Calculated properties

## ordered Ga0.25Al0.75P (P-43m, No. 215), (310) face
r²SCAN results
surface formation energy: 1.29 J/m^2

## Sb17S27 (P1, No. 1), (011) face
r²SCAN results
surface formation energy: 0.16 J/m^2

## BaAl4 (I4/mmm, No. 139), (110) face
r²SCAN results
surface formation energy: 0.93 J/m^2

## Ti4CN3 (R-3m, No. 166), (01-18) face
r²SCAN results
surface formation energy: 1.57 J/m^2

## Rb2Ba6Sb5HO (I4/mcm, No. 140), (001) face
r²SCAN results
remark: may be polar
surface formation energy: 0.42 J/m^2

## Ho2WO6 (P2/c), (21-1) surface
r²SCAN results
surface formation energy: 1.06 J/m^2

## LiPd (P-6m2), (10-10) surface
r²SCAN results
surface formation energy: 1.21 J/m^2

## Mg2CdWO6 (P21), (001) surface
r²SCAN results
surface formation energy: 1.16 J/m^2